First-principles data

* quartz (SiO2) (space group #154), vacancy on the oxygen sublattice adjacent to a germanium-for-silicon substitution, charge +1, spin 1/2, about C1 symmetry, nucleus: O with 2 Si at 1.61 Å, 4.28 Å from the atom with the most spin: DD-PBE0 on HSE06 geometries (remark: this charge is never the stable one) isotropic ¹⁷O hyperfine coupling a -4.52 MHz, axial ¹⁷O hyperfine coupling b (A∥ = a + 2b) -0.57 MHz, quadrupole coupling eQVzz/h of ¹⁷O -5.48 MHz, net spin on the atom (in its Voronoi cell) 0.003 electrons
* baddeleyite-type HfO2, ruthenium in an interstitial position, charge -1, spin 1/2, about C1 symmetry, nucleus: O with 4 Hf at 2.18 to 2.32 Å and 1 Ru at 2.28 Å, 2.28 Å from the atom with the most spin: DD-PBE0 on HSE06 geometries (remark: this charge is never the stable one) isotropic ¹⁷O hyperfine coupling a -75.4 MHz, axial ¹⁷O hyperfine coupling b (A∥ = a + 2b) -11.7 MHz, quadrupole coupling eQVzz/h of ¹⁷O -1.65 MHz, net spin on the atom (in its Voronoi cell) 0.079 electrons